Relaxed structures from a DFT study of N on O's site near the interface of SiO2 on the polar faces of 4H-SiC

They can include metastable forms and reference structures, such as a clean host or a free molecule. Learned potentials proposed many of the starting structures, and made any amorphous part.

A periodic cell (C91H8NO62Si120, charge +1), relaxed in r2SCAN:
282
Lattice="11.0972 0 0 -0.4268 11.089 0 -0.8096 0.6209 25.9901" pbc="T T T"
C 4.056 4.633 0.5
C 4.926 1.633 0.641
C 3.167 7.623 0.62
C 7.958 1.039 0.724
C 0.965 5.297 0.714
C 6.156 6.861 0.692
C 8.274 9.024 0.696
C 2.314 10.559 0.75
C 10.847 0.108 0.756
C 1.882 2.381 0.751
C 10.009 3.048 0.778
C 7.028 3.887 0.769
C 9.182 6.062 0.802
C 0.181 8.287 0.795
C 5.299 9.814 0.775
Si 3.621 2.898 1.225
Si 2.751 5.854 1.161
Si 6.588 2.173 1.338
Si 5.732 5.129 1.284
Si 7.848 7.323 1.344
Si 4.873 8.084 1.323
Si 1.893 8.818 1.333
Si 7.028 10.32 1.258
Si 1.454 0.659 1.369
Si 0.598 3.575 1.375
Si 8.732 4.313 1.381
Si -0.229 6.588 1.428
Si 9.978 9.498 1.369
Si 4.028 11.042 1.352
Si 9.63 1.362 1.486
C 2.747 5.84 3.119
C 6.592 2.147 3.228
C 3.616 2.896 3.157
C 5.725 5.108 3.188
C 7.874 7.315 3.228
C 4.875 8.069 3.209
C 1.902 8.803 3.225
C 7.032 10.309 3.183
C 4.032 11.033 3.234
C 1.466 0.666 3.253
C 9.599 1.385 3.324
C 0.616 3.606 3.256
C 8.733 4.353 3.256
C -0.224 6.568 3.281
C 9.998 9.518 3.253
Si 3.181 1.177 3.849
Si 5.305 3.385 3.835
Si 2.337 4.124 3.815
Si 7.433 5.592 3.848
Si 4.444 6.339 3.816
Si 1.495 7.071 3.845
Si 6.587 8.57 3.828
Si 6.167 0.426 3.853
Si 0.207 1.893 3.914
Si 8.295 2.63 3.882
Si 10.441 4.841 3.885
Si 9.578 7.803 3.883
Si 3.603 9.305 3.857
Si 0.616 10.025 3.873
Si 8.722 10.749 3.89
C 6.168 0.414 5.748
C 5.311 3.377 5.738
C 2.341 4.122 5.731
C 7.44 5.592 5.742
C 4.451 6.34 5.723
C 1.492 7.071 5.743
C 6.588 8.562 5.73
C 3.182 1.17 5.755
C 0.199 1.895 5.791
C 8.295 2.629 5.765
C 10.441 4.847 5.766
C 9.583 7.804 5.767
C 3.606 9.301 5.754
C 0.621 10.027 5.771
C 8.723 10.752 5.774
Si 1.482 0.665 6.4
Si 9.579 1.393 6.384
Si 6.585 2.134 6.374
Si 3.611 2.889 6.383
Si 0.638 3.626 6.38
Si 8.727 4.358 6.37
Si 5.728 5.107 6.358
Si 2.761 5.84 6.38
Si -0.217 6.575 6.37
Si 7.863 7.323 6.359
Si 4.883 8.062 6.367
Si 1.907 8.794 6.386
Si 10.01 9.529 6.395
Si 7.014 10.274 6.39
Si 4.036 11.023 6.386
C 8.73 4.357 8.249
C 5.724 5.111 8.243
C -0.213 6.581 8.248
C 7.86 7.33 8.237
C 1.477 0.671 8.293
C 9.576 1.391 8.259
C 6.58 2.126 8.258
C 3.611 2.886 8.285
C 0.643 3.628 8.262
C 2.758 5.841 8.28
C 4.884 8.063 8.264
C 1.906 8.796 8.278
C 10.011 9.535 8.282
C 7.013 10.279 8.283
C 4.033 11.021 8.284
Si 6.992 3.857 8.84
Si 9.163 6.113 8.831
Si 7.874 0.917 8.916
Si 4.882 1.651 8.94
Si 1.91 2.4 8.93
Si 10.039 3.106 8.857
Si 4.032 4.607 8.923
Si 1.053 5.346 8.917
Si 6.162 6.829 8.893
Si 3.188 7.563 8.921
Si 0.198 8.299 8.906
Si 8.297 9.044 8.903
Si 5.308 9.781 8.92
Si 2.331 10.519 8.916
Si -0.663 11.265 8.913
C 10.05 3.094 10.722
C 6.982 3.851 10.69
C 9.16 6.121 10.681
C 7.877 0.923 10.825
C 1.905 2.412 10.837
C 4.035 4.611 10.831
C 1.049 5.344 10.828
C 6.163 6.831 10.791
C 3.19 7.569 10.828
C 0.191 8.295 10.797
C 8.297 9.04 10.798
C 5.306 9.783 10.822
C 2.32 10.524 10.804
C -0.67 11.275 10.806
C 4.878 1.653 10.868
Si 8.724 4.359 11.115
Si 1.471 0.68 11.424
Si 5.766 5.095 11.404
Si -0.262 6.563 11.415
Si 7.876 7.301 11.404
Si 1.892 8.802 11.435
Si 10.009 9.546 11.412
Si 7.015 10.282 11.438
Si 9.583 1.427 11.469
Si 6.604 2.167 11.459
Si 3.599 2.904 11.514
Si 0.601 3.625 11.474
Si 2.761 5.846 11.472
Si 4.897 8.063 11.48
Si 4.02 11.002 11.478
C 8.745 4.334 12.839
C 1.476 0.676 13.278
C 5.816 5.077 13.282
C -0.286 6.532 13.315
C 7.902 7.265 13.297
C 1.873 8.794 13.305
C 10.016 9.554 13.279
C 7.038 10.256 13.315
C 9.584 1.449 13.445
C 6.623 2.178 13.38
C 0.565 3.626 13.424
C 2.783 5.859 13.376
C 4.917 8.053 13.422
C 3.991 10.973 13.387
C 3.583 2.921 13.476
Si 7.631 5.436 13.822
Si 8.347 2.881 13.905
Si 10.192 4.794 13.876
Si 1.419 7.074 13.923
Si 9.593 7.814 13.875
Si 0.616 10.049 13.91
Si 6.167 0.43 14
Si 3.165 1.152 13.985
Si 0.225 1.877 14.019
Si 5.349 3.408 13.984
Si 4.552 6.296 13.951
Si 6.654 8.527 13.993
Si 8.723 10.779 13.959
Si 2.244 4.199 14.07
Si 3.553 9.22 14.065
C 8.711 4.409 15.167
H 1.257 7.144 15.37
O 9.542 7.948 15.502
O 2.955 1.024 15.609
O 5.517 3.619 15.609
O 4.796 6.152 15.574
O 6.995 8.54 15.614
O 0.664 10.218 15.552
O 8.73 10.509 15.583
N 5.586 11.316 15.617
O 0.434 1.665 15.672
O 1.982 4.488 15.679
O 3.292 8.916 15.662
Si 8.481 8.999 16.165
Si 1.531 0.547 16.252
H 8.688 4.448 16.253
Si 5.184 4.899 16.549
H 10.387 1.766 17.129
Si 2.395 5.127 17.128
O 2.454 6.743 17.125
Si 3.084 8.245 17.143
Si 6.201 0.703 17.197
O 7.409 1.785 17.342
O 3.871 4.545 17.42
O 6.269 5.264 17.68
O 8.732 8.944 17.73
O 4.857 1.421 17.793
O 4.558 8.206 17.787
O 1.221 11.505 17.847
O 9.984 1.505 17.967
O 6.123 10.426 18.035
O 2.09 9.106 18.088
O 1.494 4.566 18.347
Si 8.578 2.148 18.396
O 8.724 3.772 18.514
O 8.94 6.473 18.715
Si 5.574 9.058 18.704
Si 8.374 7.973 18.972
Si 1.47 10.323 18.964
O 6.764 8.036 19.101
Si 4.545 2.19 19.185
O 2.983 2.586 19.315
Si 5.876 5.017 19.28
O 5.476 3.464 19.441
Si 8.696 5.064 19.493
O 0.045 10.013 19.647
Si 1.874 3.689 19.676
H 4.825 5.917 19.746
O 8.138 1.469 19.799
O 4.793 9.494 20.038
O 0.518 2.985 20.218
O 7.225 5.208 20.155
O 2.479 10.667 20.203
O 4.958 1.138 20.334
O 9.042 8.578 20.3
O 9.796 4.861 20.653
Si 4.034 10.741 20.708
Si 10.08 9.696 20.823
O 2.424 4.649 20.892
Si 8.656 1.169 21.29
Si -0.526 3.597 21.309
O 9.241 10.989 21.316
O 9.512 2.474 21.752
O 1.046 6.706 21.754
O -0.229 9.043 22.082
O 7.343 0.923 22.229
Si 1.639 5.253 22.18
O 4.503 10.651 22.26
O 0.397 4.227 22.511
Si 0.19 7.649 22.752
Si 5.614 11.517 23.077
O 9.958 6.807 23.198
O 2.52 5.523 23.515
O 5.221 1.571 23.843
O 8.824 4.465 24.099
O 1.133 7.92 24.05
O 4.099 3.702 24.22
O 9.768 2.034 24.32
O 5.08 5.987 24.311
O 3.934 8.179 24.265
O 6.68 8.242 24.275
O 2.389 10.117 24.332
O 8.707 10.373 24.33
O 6.154 10.652 24.324
O -0.004 11.232 24.328
O 2.613 1.586 24.363
Si 9.585 5.881 24.457
Si 3.673 5.179 24.598
Si 4.067 2.206 24.743
Si 5.32 7.512 24.809
Si 2.438 8.56 24.755
Si 7.314 9.668 24.829
Si 1.496 11.318 24.893
Si 9.63 11.624 24.877
Si 8.795 3.123 25.036
O 7.443 2.139 25.322
O -0.101 5.671 25.283
O 8.551 6.769 25.353
H 0.99 3.013 25.646
H 6.25 4.495 25.664
H -0.648 8.86 25.689
H 4.457 10.445 25.673

A periodic cell (C91H8NO62Si120, charge +1), relaxed in r2SCAN:
282
Lattice="11.0972 0 0 -0.4268 11.089 0 -0.8096 0.6209 25.9901" pbc="T T T"
C 4.059 4.629 0.499
C 4.933 1.629 0.643
C 3.171 7.623 0.622
C 7.961 1.036 0.733
C 0.972 5.298 0.724
C 6.157 6.857 0.694
C 8.274 9.024 0.692
C 10.851 0.109 0.754
C 1.887 2.378 0.758
C 10.014 3.046 0.778
C 7.034 3.885 0.773
C 9.183 6.063 0.816
C 0.185 8.285 0.801
C 5.306 9.812 0.78
C 2.318 10.556 0.756
Si 3.627 2.893 1.23
Si 2.755 5.849 1.163
Si 6.597 2.17 1.341
Si 5.738 5.124 1.285
Si 7.853 7.317 1.344
Si 4.879 8.081 1.326
Si 1.898 8.815 1.338
Si 7.036 10.317 1.266
Si 1.46 0.657 1.373
Si 0.607 3.574 1.377
Si 8.739 4.312 1.385
Si -0.223 6.581 1.431
Si 9.984 9.496 1.366
Si 4.035 11.038 1.357
Si 9.635 1.361 1.488
C 2.758 5.839 3.125
C 6.601 2.146 3.235
C 3.627 2.893 3.163
C 5.734 5.107 3.193
C 7.881 7.315 3.232
C 4.885 8.068 3.216
C 1.913 8.801 3.232
C 7.041 10.307 3.192
C 4.042 11.032 3.241
C 1.476 0.664 3.259
C 9.609 1.383 3.328
C 0.626 3.605 3.261
C 8.742 4.351 3.261
C -0.213 6.567 3.288
C 10.007 9.517 3.254
Si 5.317 3.383 3.839
Si 2.349 4.122 3.817
Si 7.445 5.589 3.848
Si 4.457 6.338 3.82
Si 1.506 7.068 3.847
Si 6.599 8.567 3.833
Si 6.179 0.425 3.858
Si 3.193 1.174 3.853
Si 0.218 1.891 3.916
Si 8.306 2.627 3.886
Si 10.453 4.839 3.887
Si 9.59 7.8 3.881
Si 3.615 9.303 3.862
Si 0.627 10.022 3.874
Si 8.734 10.746 3.893
C 5.326 3.378 5.748
C 2.357 4.122 5.736
C 7.455 5.591 5.747
C 4.469 6.342 5.734
C 6.604 8.562 5.741
C 6.183 0.414 5.761
C 3.198 1.169 5.766
C 0.214 1.891 5.797
C 8.309 2.626 5.773
C 10.455 4.844 5.771
C 1.508 7.071 5.75
C 9.598 7.803 5.769
C 3.623 9.302 5.765
C 0.636 10.026 5.776
C 8.737 10.75 5.782
Si 1.497 0.663 6.404
Si 9.592 1.391 6.384
Si 6.598 2.136 6.379
Si 3.627 2.89 6.387
Si 0.654 3.624 6.377
Si 8.739 4.356 6.372
Si 5.745 5.108 6.363
Si 2.778 5.842 6.38
Si -0.202 6.574 6.367
Si 7.88 7.321 6.358
Si 4.9 8.067 6.374
Si 1.923 8.796 6.389
Si 10.026 9.527 6.393
Si 7.029 10.275 6.396
Si 4.052 11.024 6.394
C -0.194 6.578 8.249
C 7.883 7.325 8.242
C 1.501 0.666 8.304
C 9.594 1.388 8.265
C 6.596 2.127 8.273
C 3.633 2.884 8.297
C 0.662 3.624 8.261
C 8.745 4.351 8.257
C 5.746 5.111 8.256
C 2.78 5.843 8.285
C 4.909 8.069 8.284
C 1.931 8.8 8.29
C 10.034 9.531 8.285
C 7.036 10.279 8.305
C 4.057 11.023 8.308
Si 10.058 3.105 8.85
Si 9.184 6.104 8.828
Si 7.89 0.926 8.917
Si 1.928 2.401 8.926
Si 7.008 3.855 8.855
Si 4.052 4.61 8.922
Si 1.074 5.343 8.906
Si 6.186 6.831 8.895
Si 3.209 7.566 8.923
Si 0.224 8.296 8.899
Si 8.325 9.034 8.892
Si 5.33 9.79 8.936
Si 2.357 10.524 8.934
Si -0.644 11.264 8.906
Si 4.902 1.655 8.956
C 10.071 3.088 10.715
C 6.996 3.84 10.719
C 9.188 6.1 10.682
C 1.926 2.409 10.84
C 4.056 4.614 10.836
C 1.075 5.336 10.817
C 6.192 6.833 10.797
C 3.221 7.572 10.834
C 0.23 8.287 10.794
C 8.338 9.021 10.799
C 2.366 10.532 10.842
C -0.648 11.269 10.805
C 7.892 0.934 10.853
C 4.898 1.661 10.908
C 5.344 9.797 10.884
Si 8.75 4.338 11.119
Si 1.491 0.678 11.415
Si 5.786 5.101 11.402
Si -0.229 6.549 11.393
Si 7.913 7.268 11.4
Si 1.929 8.8 11.434
Si 10.056 9.53 11.382
Si 7.09 10.274 11.372
Si 9.608 1.426 11.452
Si 6.608 2.163 11.513
Si 3.611 2.914 11.514
Si 0.621 3.62 11.454
Si 2.78 5.846 11.457
Si 4.928 8.054 11.489
Si 4.058 11.027 11.542
C 8.759 4.292 12.845
C 1.461 0.682 13.278
C 5.821 5.128 13.287
C -0.248 6.511 13.29
C 7.963 7.164 13.296
C 1.912 8.803 13.311
C 10.057 9.521 13.253
C 7.139 10.017 13.286
C 9.573 1.436 13.438
C 0.568 3.618 13.411
C 2.786 5.861 13.362
C 4.935 8.05 13.425
C 6.599 2.262 13.484
C 3.576 2.952 13.488
C 3.98 11.029 13.517
Si 7.668 5.39 13.817
Si 9.639 7.767 13.848
Si 8.367 2.879 13.942
Si 10.214 4.781 13.86
Si 4.536 6.319 13.934
Si 1.44 7.074 13.902
Si 0.655 10.041 13.906
Si 8.86 10.762 13.927
Si 3.1 1.207 14.005
Si 0.215 1.883 14.007
Si 5.324 3.517 13.994
Si 6.717 8.339 13.998
Si 2.232 4.214 14.057
Si 3.586 9.222 14.09
N 6.248 10.479 14.157
Si 5.894 0.838 14.481
C 8.759 4.399 15.177
H 1.264 7.155 15.343
O 9.646 7.932 15.474
O 0.665 10.232 15.548
O 8.732 10.478 15.53
O 2.902 1.092 15.634
O 5.468 3.703 15.631
O 4.74 6.218 15.567
O 7.096 8.413 15.616
O 0.382 1.669 15.665
O 1.949 4.5 15.665
O 3.316 8.967 15.692
Si 8.565 8.956 16.129
Si 1.483 0.569 16.261
H 8.743 4.457 16.262
Si 5.125 4.991 16.563
Si 6.052 0.879 16.943
H 10.317 1.835 17.07
Si 2.326 5.159 17.11
O 2.361 6.772 17.098
Si 3.013 8.255 17.14
O 7.356 1.809 17.208
O 3.814 4.622 17.429
O 5.884 10.425 17.434
O 4.796 1.526 17.741
O 6.206 5.384 17.684
O 8.869 8.988 17.686
O 4.46 8.17 17.837
O 1.594 0.441 17.855
O 9.902 1.57 17.902
O 2.008 9.125 18.054
Si 8.485 2.174 18.337
O 1.407 4.613 18.318
O 8.581 3.795 18.507
Si 5.55 9.179 18.456
O 8.878 6.506 18.662
Si 8.384 8.035 18.902
O 6.779 8.221 18.874
Si 1.436 10.34 18.959
Si 4.48 2.299 19.145
O 2.912 2.654 19.237
Si 5.815 5.123 19.281
O 5.425 3.562 19.389
Si 8.624 5.11 19.466
Si 1.799 3.737 19.644
O 8.055 1.436 19.715
O 0.032 10.04 19.678
H 4.766 6.012 19.766
O 4.971 9.816 19.801
O 2.51 10.658 20.145
O 0.454 3.012 20.177
O 7.167 5.308 20.151
O 4.865 1.292 20.334
O 9.005 8.6 20.267
O 9.746 4.897 20.599
Si 4.061 10.846 20.624
Si 10.04 9.71 20.827
O 2.366 4.673 20.864
Si 8.594 1.183 21.225
Si -0.59 3.629 21.269
O 9.191 11.012 21.273
O 9.429 2.507 21.667
O 1.025 6.726 21.761
O -0.29 9.046 22.089
O 7.298 0.947 22.178
Si 1.599 5.262 22.176
O 4.522 10.648 22.163
O 0.338 4.243 22.472
Si 0.167 7.663 22.767
Si 5.596 11.506 23.046
O 9.948 6.806 23.21
O 2.497 5.486 23.506
O 5.182 1.534 23.823
O 1.128 7.944 24.047
O 8.826 4.461 24.098
O 4.115 3.696 24.219
O 9.76 2.03 24.298
O 5.06 5.989 24.299
O 3.931 8.186 24.262
O 6.675 8.235 24.276
O 2.397 10.129 24.334
O 8.701 10.375 24.324
O 6.152 10.635 24.275
O -0.005 11.228 24.329
O 2.597 1.599 24.374
Si 9.584 5.877 24.474
Si 3.663 5.169 24.596
Si 4.062 2.201 24.747
Si 5.314 7.508 24.813
Si 2.439 8.571 24.761
Si 7.31 9.665 24.823
Si 1.493 11.322 24.902
Si 9.627 11.625 24.875
Si 8.796 3.118 25.037
O 7.443 2.133 25.322
O -0.095 5.665 25.283
O 8.546 6.762 25.359
H 0.997 3.01 25.653
H 6.255 4.493 25.668
H -0.641 8.858 25.695
H 4.466 10.446 25.677

A periodic cell (C91H8NO62Si120, charge +2, net moment 1 μB), relaxed in r2SCAN:
282
Lattice="11.0972 0 0 -0.4268 11.089 0 -0.8096 0.6209 25.9901" pbc="T T T"
C 4.057 4.635 0.497
C 4.93 1.636 0.643
C 3.169 7.63 0.621
C 7.957 1.043 0.733
C 0.969 5.304 0.722
C 6.154 6.865 0.694
C 8.272 9.032 0.692
C 10.848 0.118 0.753
C 1.884 2.386 0.757
C 10.01 3.053 0.777
C 7.031 3.893 0.773
C 9.181 6.071 0.813
C 0.182 8.293 0.8
C 5.303 9.819 0.779
C 2.315 10.564 0.753
Si 3.624 2.901 1.224
Si 2.752 5.856 1.158
Si 6.593 2.178 1.339
Si 5.734 5.132 1.282
Si 7.85 7.325 1.34
Si 4.876 8.088 1.322
Si 1.895 8.822 1.333
Si 7.032 10.325 1.26
Si 1.457 0.665 1.368
Si 0.603 3.582 1.374
Si 8.736 4.32 1.381
Si -0.226 6.589 1.427
Si 9.981 9.505 1.363
Si 4.031 11.046 1.353
Si 9.632 1.369 1.485
C 2.753 5.848 3.125
C 6.596 2.156 3.236
C 3.622 2.902 3.163
C 5.729 5.115 3.193
C 7.877 7.324 3.232
C 4.88 8.076 3.216
C 1.908 8.809 3.231
C 7.035 10.316 3.191
C 4.036 11.04 3.241
C 1.471 0.673 3.258
C 9.604 1.393 3.329
C 0.62 3.614 3.262
C 8.737 4.36 3.261
C -0.218 6.576 3.288
C 10.002 9.527 3.255
Si 3.187 1.183 3.848
Si 5.311 3.392 3.834
Si 2.343 4.13 3.813
Si 7.439 5.598 3.844
Si 4.451 6.345 3.815
Si 1.5 7.077 3.844
Si 6.594 8.576 3.826
Si 6.173 0.434 3.852
Si 0.214 1.9 3.911
Si 8.3 2.638 3.881
Si 10.447 4.848 3.884
Si 9.585 7.809 3.876
Si 3.61 9.311 3.857
Si 0.623 10.031 3.868
Si 8.728 10.756 3.887
C 5.318 3.388 5.748
C 2.35 4.131 5.739
C 7.446 5.599 5.748
C 4.461 6.349 5.735
C 6.596 8.571 5.74
C 6.175 0.424 5.76
C 3.192 1.179 5.765
C 0.209 1.902 5.798
C 8.302 2.638 5.775
C 10.447 4.855 5.775
C 1.499 7.08 5.753
C 9.59 7.813 5.77
C 3.615 9.311 5.765
C 0.631 10.037 5.775
C 8.73 10.762 5.782
Si 7.871 7.33 6.349
Si 1.491 0.674 6.398
Si 9.587 1.404 6.374
Si 6.589 2.147 6.369
Si 3.62 2.899 6.383
Si 0.646 3.635 6.375
Si 8.732 4.368 6.37
Si 5.736 5.117 6.359
Si 2.769 5.851 6.377
Si -0.212 6.585 6.365
Si 4.891 8.073 6.364
Si 1.916 8.806 6.385
Si 10.022 9.539 6.381
Si 7.021 10.284 6.383
Si 4.043 11.033 6.385
C 7.87 7.334 8.24
C 1.494 0.679 8.306
C 9.592 1.405 8.264
C 6.585 2.139 8.271
C 3.625 2.893 8.301
C 0.653 3.638 8.266
C 8.734 4.366 8.266
C 5.737 5.119 8.262
C 2.769 5.852 8.29
C -0.208 6.591 8.256
C 4.897 8.073 8.28
C 1.922 8.81 8.293
C 10.032 9.547 8.279
C 7.026 10.289 8.306
C 4.046 11.032 8.305
Si 9.169 6.12 8.834
Si 7.887 0.946 8.885
Si 1.92 2.414 8.926
Si 10.049 3.124 8.851
Si 6.998 3.864 8.856
Si 4.041 4.618 8.922
Si 1.061 5.358 8.905
Si 6.172 6.839 8.89
Si 3.198 7.575 8.919
Si 0.215 8.308 8.895
Si 8.326 9.04 8.861
Si 5.307 9.792 8.916
Si 2.348 10.535 8.931
Si -0.648 11.279 8.9
Si 4.892 1.661 8.952
C 10.06 3.118 10.726
C 6.986 3.842 10.728
C 9.161 6.128 10.7
C 7.903 0.964 10.833
C 1.918 2.426 10.845
C 4.043 4.622 10.843
C 1.057 5.36 10.824
C 6.175 6.838 10.807
C 3.21 7.581 10.843
C 0.218 8.305 10.797
C 8.349 9.029 10.773
C 2.358 10.541 10.846
C -0.65 11.29 10.809
C 4.892 1.661 10.915
C 5.328 9.796 10.873
Si 8.732 4.361 11.128
Si 7.08 10.284 11.222
Si 1.491 0.697 11.419
Si 9.621 1.455 11.449
Si 5.772 5.096 11.405
Si -0.251 6.573 11.397
Si 7.881 7.306 11.397
Si 1.917 8.812 11.431
Si 10.057 9.556 11.381
Si 6.603 2.159 11.512
Si 3.605 2.92 11.519
Si 0.615 3.644 11.458
Si 2.764 5.854 11.456
Si 4.914 8.058 11.483
Si 4.048 11.026 11.548
C 8.725 4.344 12.86
C 7.366 10.42 13.092
C 1.467 0.704 13.283
C 5.809 5.091 13.297
C -0.297 6.548 13.301
C 7.884 7.321 13.325
C 1.885 8.802 13.313
C 10.08 9.555 13.266
C 0.565 3.661 13.416
C 2.755 5.864 13.367
C 9.621 1.518 13.456
C 6.616 2.151 13.517
C 3.576 2.944 13.495
C 4.871 8.028 13.455
C 3.98 11.009 13.532
Si 7.631 5.438 13.841
Si 10.194 4.816 13.873
Si 4.496 6.265 13.943
Si 1.405 7.081 13.915
Si 9.612 7.828 13.871
Si 0.668 10.065 13.912
Si 3.109 1.194 14.007
Si 0.259 1.933 14.022
Si 8.358 2.907 13.966
Si 5.331 3.447 14.018
N 6.471 10.183 13.971
Si 8.989 10.855 13.978
Si 2.232 4.215 14.069
Si 3.519 9.215 14.102
Si 6.54 8.278 14.197
Si 5.919 0.615 14.447
C 8.735 4.446 15.195
H 1.238 7.159 15.358
O 9.593 7.959 15.497
O 8.679 10.48 15.536
O 2.925 1.075 15.639
O 5.483 3.668 15.645
O 4.757 6.192 15.567
O 0.653 10.251 15.552
O 0.421 1.698 15.675
O 1.956 4.491 15.673
O 7.03 8.4 15.749
O 3.301 8.955 15.707
Si 8.537 8.976 16.187
Si 1.504 0.578 16.277
H 8.72 4.501 16.279
Si 5.141 4.962 16.573
Si 6.11 0.779 16.945
H 10.39 1.893 17.13
Si 2.332 5.138 17.126
O 2.353 6.753 17.099
O 7.403 1.73 17.174
Si 3.013 8.232 17.162
O 3.826 4.609 17.43
O 5.932 10.35 17.494
O 4.835 1.461 17.682
O 6.227 5.372 17.677
O 8.846 8.993 17.735
O 4.476 8.116 17.818
O 1.611 0.43 17.865
O 9.935 1.534 17.901
O 2.028 9.114 18.078
Si 8.508 2.134 18.323
O 1.425 4.572 18.329
O 8.6 3.76 18.456
Si 5.552 9.101 18.503
O 8.899 6.476 18.648
Si 8.392 7.993 18.938
O 6.782 8.15 18.925
Si 1.437 10.329 18.979
Si 4.526 2.24 19.095
O 2.967 2.627 19.213
O 5.491 3.492 19.316
Si 5.856 5.063 19.276
Si 8.663 5.064 19.438
O 8.067 1.407 19.7
Si 1.842 3.692 19.651
O 0.024 10.018 19.668
H 4.795 5.922 19.788
O 4.918 9.715 19.829
O 7.212 5.245 20.137
O 0.509 2.946 20.183
O 2.498 10.657 20.169
O 4.918 1.223 20.268
O 9.026 8.548 20.295
O 9.803 4.842 20.544
Si 4.059 10.807 20.631
Si 10.049 9.683 20.836
O 2.395 4.642 20.864
Si 8.6 1.158 21.218
Si -0.55 3.581 21.253
O 9.183 10.977 21.267
O 9.451 2.474 21.648
O 1.035 6.701 21.751
O -0.259 9.035 22.089
O 7.3 0.942 22.168
Si 1.614 5.24 22.169
O 4.524 10.649 22.168
O 0.357 4.214 22.459
Si 0.185 7.643 22.762
Si 5.6 11.509 23.047
O 9.958 6.797 23.201
O 2.502 5.474 23.502
O 5.183 1.538 23.816
O 1.143 7.923 24.043
O 8.82 4.467 24.097
O 4.133 3.701 24.224
O 9.749 2.036 24.294
O 5.06 5.998 24.298
O 3.936 8.199 24.262
O 6.678 8.241 24.276
O 2.385 10.13 24.328
O 8.704 10.379 24.323
O 6.156 10.643 24.278
O -0.007 11.243 24.325
O 2.601 1.605 24.371
Si 9.583 5.88 24.471
Si 3.668 5.171 24.594
Si 4.066 2.205 24.744
Si 5.315 7.517 24.811
Si 2.441 8.574 24.758
Si 7.313 9.669 24.823
Si 1.491 11.33 24.897
Si 9.624 11.633 24.872
Si 8.789 3.125 25.035
O 7.436 2.142 25.323
O -0.097 5.665 25.283
O 8.55 6.773 25.356
H 0.993 3.019 25.651
H 6.251 4.501 25.668
H -0.645 8.866 25.694
H 4.462 10.452 25.676
